{"formula": "TiN(001)–amorphous Al2O3–TiN(001) junction", "case": "O atom (bonded to 3 Al at 1.80 to 2.02 Å and 1 Ti at 2.10 Å; 2.0 Å into the amorphous Al2O3 from the electrode's outer plane) in a stack", "xc": "r2SCAN ΔSCF", "remark": "atoms' shifts narrowly missed their lab check; one small model of the interface; the stack has a lower, rebuilt form; the oxide's binding energies are probably too high", "O 1s BE (vs. EF, calibrated to one measured line) [eV]": 531.85}
{"formula": "hydroxylated monoclinic HfO2(-111), with 2.3 terminal OH and 2.3 bridging OH per nm²", "case": "O atom (in C6H18HfN3O3; bonded to C, O and Hf) of the adsorbed product of the step O-Hf(NMe2)3* + O3 → O-Hf(NMe2)2(NMeCH2-OOOH)* (earlier: Hf(NMe2)4 binds at O-H and loses NMe2 as HNMe2), coverage 0.76 per nm²", "xc": "r2SCAN ΔSCF on r2SCAN+rVV10 geometries", "remark": "its lab check passed, but had no case like this; the product may have lower forms; less sure, as electrons probably drifted into a level that the hole pulls down", "binding energy Eb of the oxygen 1s level with respect to the vacuum level of the surface without adsorbates (calibrated to one measured line) [eV]": 538.28, "O 1s binding energy shift relative to the substrate peak [eV]": 3.08, "ΔBE_final(O 1s) vs. substrate peak [eV]": 0.28}
{"formula": "α-cristobalite SiO2 (101) with silanol number αOH = 4.9 nm⁻² (single silanols)", "case": "O atom (in C6H20HfN3O3Zr; bonded to H, Zr and Hf) of the adsorbed product of the step Zr-O-H* + Hf(NMe2)4 → Zr-O-Hf(NMe2)3* + HNMe2 (earlier: ZrCl4 binds at O-H and loses Cl as HCl, then H2O replaces the grafted group's Cl with OH, releasing HCl (three times)), coverage 0.61 per nm²", "xc": "HSE06 ΔSCF on r2SCAN+rVV10 geometries", "remark": "its lab check passed, but had no case like this; the product may have lower forms", "binding energy Eb of the oxygen 1s level with respect to the vacuum level of the surface without adsorbates (calibrated to one measured line) [eV]": 537.69, "O 1s binding energy shift relative to the substrate peak [eV]": -0.26}
{"formula": "OH-terminated amorphous InGaZnO4 (6.9 OH nm⁻²)", "case": "O atom (in C6H17N2OZr; bonded to H and Zr, and to Zn of the surface; accepting an H bond from O, donating an H bond to O) of the adsorbed product of the step O-Zr(NEtMe)3* + H2O → O-Zr(NEtMe)2(OH)* + HNEtMe (earlier: Zr(NEtMe)4 binds at O-H and loses NEtMe as HNEtMe), coverage 0.86 per nm²", "xc": "HSE06 ΔSCF on r2SCAN+rVV10 geometries", "remark": "its lab check passed, but had no case like this; one small patch, and a learned potential made the glass; the surface is metastable, as it has a lower form; the product may have lower forms", "binding energy Eb of the oxygen 1s level with respect to the vacuum level of the surface without adsorbates (calibrated to one measured line) [eV]": 535.85, "O 1s binding energy shift relative to the substrate peak [eV]": 1.31}